Simulation summary

| Crystal | Space group | Case | Theory | Result |
|---|---|---|---|---|
| tetragonal Si<sub>11</sub>C | P-4m2 | neutral Vac<sub>Si</sub> (site 4 of 6), 48-atom host supercell | r²SCAN | density of states within about 0.4 eV of the Fermi level 0.115 states/eV per atom |
| orthorhombic MnAu<sub>14</sub>Ge | Amm2 | neutral Vac<sub>Au</sub> (site 6 of 7), 32-atom host supercell | PBEsol | density of states within about 0.4 eV of the Fermi level 0.384 states/eV per atom; spin polarisation near the Fermi level -13.43 %; net spin moment of the cell 8.106 μB; largest spin moment on one atom 4.052 μB |
| tetragonal MnFe<sub>6</sub>Pt<sub>2</sub>Ni | P4mm | Co<sub>Fe</sub> (next to 8 Fe and 4 Ni), 16.7% Co substitution | HSE06 | density of states within about 0.4 eV of the Fermi level 0.395 states/eV per atom; spin polarisation near the Fermi level -45.45 %; net spin moment of the cell 23.59 μB; largest spin moment on one atom 3.946 μB |
| tetragonal Ti<sub>2</sub>Rh<sub>2</sub>Ni<sub>2</sub>GaAl | P-4m2 | neutral Al<sub>Ga</sub>, 32-atom host supercell | r²SCAN | density of states within about 0.4 eV of the Fermi level 0.802 states/eV per atom |
| Ca2Ir2GaAl | C2/c | Au substituting for Ir, 1 in 8 | PBEsol | density of states within about 0.4 eV of the Fermi level 0.440 states/eV per atom |
| tetragonal Al | I4/mmm | - | HISS | density of states within about 0.4 eV of the Fermi level 0.307 states/eV per atom |
| rhombohedral Sc<sub>4</sub>PtPd<sub>2</sub>Zn | R-3m | Lu<sub>Sc</sub> (14-fold site), on 1 of 16 sublattice sites | r²SCAN | density of states within about 0.4 eV of the Fermi level 0.649 states/eV per atom |
| tetragonal Ca<sub>2</sub>Pd<sub>3</sub>AuSi<sub>4</sub> | P-4m2 | neutral Vac<sub>Ca</sub>, 40-atom host supercell | PBEsol | density of states within about 0.4 eV of the Fermi level 0.485 states/eV per atom |
| ScIr2Ga7 | Fmmm | Hg substituting for Ga (4-fold site), 1 in 21 | r2SCAN+SOC | density of states within about 0.4 eV of the Fermi level 0.402 states/eV per atom |
| monoclinic In<sub>8</sub>Te<sub>3</sub>Se<sub>2</sub>S<sub>3</sub> | Cm | - | HSE12s | density of states within about 0.4 eV of the Fermi level 0.327 states/eV per atom |
| orthorhombic Au<sub>13</sub>Cu<sub>3</sub> | Amm2 | neutral Vac<sub>Cu</sub> (next to 10 Au and 2 Cu), 32-atom host supercell | HSE06 | density of states within about 0.4 eV of the Fermi level 0.228 states/eV per atom |
| tetragonal ScHfRhZn | P4mm | Li<sub>Zn</sub>, on 1 of 8 sublattice sites | r2SCAN+SOC | density of states within about 0.4 eV of the Fermi level 0.649 states/eV per atom |
| tetragonal Hf<sub>3</sub>Ge<sub>2</sub> | P4/mbm | - | SCAN+rVV10 | density of states within about 0.4 eV of the Fermi level 0.638 states/eV per atom |
| B2 PdAl | - | Sn<sub>Pd</sub>, 3.12% Sn substitution | HISS | density of states within about 0.4 eV of the Fermi level 0.233 states/eV per atom |
| rhombohedral Ca<sub>2</sub>PtAl<sub>3</sub> | R-3m | - | r²SCAN | density of states within about 0.4 eV of the Fermi level 0.415 states/eV per atom |
| monoclinic HfSnS<sub>3</sub>Se | Pm | - | rev-vdW-DF2 | density of states within about 0.4 eV of the Fermi level 0.207 states/eV per atom |
| trigonal K<sub>2</sub>MgCoH<sub>6</sub> | P-3 | neutral Vac<sub>K</sub>, 30-atom host supercell | rev-vdW-DF2 | density of states within about 0.4 eV of the Fermi level 0.234 states/eV per atom |
| tetragonal TaPd<sub>9</sub>Zn<sub>2</sub> | P4/mmm | - | PBEsol | density of states within about 0.4 eV of the Fermi level 0.724 states/eV per atom |
| orthorhombic ScCu<sub>2</sub>Si | Cmcm | - | HSE06 | density of states within about 0.4 eV of the Fermi level 0.343 states/eV per atom |
| AlB2-type VB2 | P6/mmm | S substituting for B, 1 in 16 | HSE06 | density of states within about 0.4 eV of the Fermi level 0.338 states/eV per atom |
| tetragonal TaNb<sub>2</sub>O<sub>6</sub> | P4<sub>2</sub>/mnm | - | r²SCAN | density of states within about 0.4 eV of the Fermi level 0.285 states/eV per atom |
| Hf2Zr16Zn3N3 | P1 | middle pair | HSE06 | density of states within about 0.4 eV of the Fermi level 0.596 states/eV per atom |
| RhPtCu2 | P4/mmm | - | PBEsol | density of states within about 0.4 eV of the Fermi level 1.356 states/eV per atom |
| orthorhombic LaIr<sub>2</sub>SnGe | Cmme | - | r2SCAN+rVV10 | density of states within about 0.4 eV of the Fermi level 0.537 states/eV per atom |